Calculated properties

With DFT-r2SCAN, we obtain for IrV₃O₉ [C2/c] a shortest V–O distance of 1.67 Å and a shortest Ir–O distance of 1.97 Å. With r²SCAN+rVV10, we obtain for Bi2O2(TeO3) [Aem2] a shortest Te–O distance of 1.87 Å and a shortest Bi–O distance of 2.06 Å. Calculations on Li₁₅Ta₁₆O₄₈ [R3] with DFT-r2SCAN yield a shortest Ta–O distance of 1.89 Å and a shortest Li–O distance of 2.01 Å. Calculations on Ca2YRh [Amm2] with r²SCAN+rVV10 yield a shortest Y–Rh distance of 2.79 Å and a shortest Ca–Rh distance of 2.97 Å. With r²SCAN+rVV10, we obtain for NiTeSe₄ [C2/m] a shortest Ni–Se distance of 2.43 Å and a shortest Te–Se distance of 2.78 Å. With DFT-r2SCAN, we obtain for Bi₄V₂O₁₁ [Cm] a shortest V–O distance of 1.64 Å and a shortest Bi–O distance of 2.19 Å. With DFT-r2SCAN, we obtain for LaHo3S6 [P21/m] a shortest Ho–S distance of 2.65 Å and a shortest La–S distance of 2.94 Å. Calculations on TlTeF₅ [Pnma] with r²SCAN+rVV10 yield a shortest Te–F distance of 1.92 Å and a shortest Tl–F distance of 2.80 Å. Calculations on Ta₃Te₂ [I4/mmm] with r²SCAN+rVV10 yield a dNN(Ta–Ta) of 2.87 Å and a shortest Ta–Te distance of 2.89 Å. Calculations on BaSr₃Pd [I4mm] with r²SCAN+rVV10 yield a shortest Sr–Pd distance of 2.99 Å and a shortest Ba–Pd distance of 3.06 Å. Calculations on Ba₂IrCu [R3m] with r²SCAN+rVV10 yield a shortest Ir–Cu distance of 2.52 Å, a shortest Ba–Cu distance of 3.23 Å and a shortest Ba–Ir distance of 3.23 Å. Calculations on BaNiCl5 [Immm] with r²SCAN+U+rVV10 yield a shortest Ni–Cl distance of 2.22 Å and a shortest Ba–Cl distance of 3.23 Å. Calculations on Ca₂MnI₆ [R-3] with r²SCAN+U+rVV10 yield a shortest Mn–I distance of 2.95 Å and a shortest Ca–I distance of 3.12 Å. With DFT-r2SCAN, we obtain for CuCr₂O₆ [P-1] a shortest Cr–O distance of 1.61 Å and a shortest Cu–O distance of 1.93 Å. With DFT-r2SCAN, we obtain for Mn₃P [I-4] a shortest Mn–P distance of 2.38 Å. Calculations on SiO₂ [C222₁] with DFT-r2SCAN yield a shortest Si–O distance of 1.60 Å. Calculations on orthorhombic BaNb₂O₆ [C222₁] with DFT-r2SCAN yield a shortest Nb–O distance of 1.84 Å and a shortest Ba–O distance of 2.75 Å. Calculations on Ge-III with DFT-r2SCAN yield a dNN(Ge–Ge) of 2.48 Å. With DFT-r2SCAN, we obtain for Hf₃Co₈Cu [R3m] a dNN(Co–Co) of 2.39 Å, a shortest Hf–Co distance of 2.69 Å and a shortest Co–Cu distance of 2.71 Å. Calculations on rock-salt MgSe [Fm-3m] with DFT-r2SCAN yield a shortest Mg–Se distance of 2.74 Å. With r²SCAN+rVV10, we obtain for C₂₂H₂₄Er₂O₁₆ [P-1] a shortest H–O distance of 0.98 Å, a shortest H–C distance of 1.08 Å, a shortest C–O distance of 1.25 Å, a dNN(C–C) of 1.39 Å and a shortest Er–O distance of 2.23 Å. With r²SCAN+U+rVV10, we obtain for FeIBr₅ [C2/c] a shortest Fe–Br distance of 2.29 Å and a shortest I–Br distance of 2.76 Å. With r²SCAN+rVV10, we obtain for Sn₂TeS₃ [C2/m] a shortest Sn–S distance of 2.58 Å and a shortest Sn–Te distance of 2.88 Å. Calculations on Ga₇Se₁₀ [R32] with r²SCAN+rVV10 yield a shortest Ga–Se distance of 2.34 Å and a dNN(Ga–Ga) of 2.45 Å. With DFT-r2SCAN, we obtain for Ba₅ScTi₄O₁₅ [Cm] a shortest Ti–O distance of 1.82 Å, a shortest Sc–O distance of 2.06 Å and a shortest Ba–O distance of 2.79 Å. With r²SCAN+rVV10, we obtain for Sn₅Te₇ [P-3m1] a shortest Sn–Te distance of 2.96 Å. With DFT-r2SCAN, we obtain for SrSiO₃ [Pm-3m] a shortest Si–O distance of 1.83 Å and a shortest Sr–O distance of 2.59 Å. With r²SCAN+rVV10, we obtain for Bi₂Ge₃Te₆ [R3m] a shortest Ge–Te distance of 2.81 Å and a shortest Bi–Te distance of 3.04 Å. Calculations on TaNb₂C₃ [C2/m] with DFT-r2SCAN yield a shortest Ta–C distance of 2.22 Å and a shortest Nb–C distance of 2.24 Å. Calculations on Ti₃GeO₇ [P2₁/m] with DFT-r2SCAN yield a shortest Ti–O distance of 1.76 Å and a shortest Ge–O distance of 1.86 Å. With DFT-r2SCAN, we obtain for Ga₃AlN₄ [Pm] a shortest Al–N distance of 1.89 Å and a shortest Ga–N distance of 1.94 Å. Calculations on CaF2 [Fm-3m] with DFT-r2SCAN yield a shortest Ca–F distance of 2.36 Å.